Simulation summary

* amorphous SiO2 with a surface OH density of 4.1 nm⁻², band of the Si-O stretch of OH bonded to Si (mixed with the motion of the slab's own bonds; the higher in wavenumber of 2 such; one mode per cell) at the reacting site before the step O-H* + SiH2I2 → O-SiH2I* + HI, 1.5 nm² cell: r2SCAN+rVV10 (remark: one small patch, and a learned potential made the glass) mean length of the stretching bonds 1.620 Å, Cartesian force constant between the bond's two atoms (along the bond) 28.6 eV/Å², share of the named motion in the band 66 %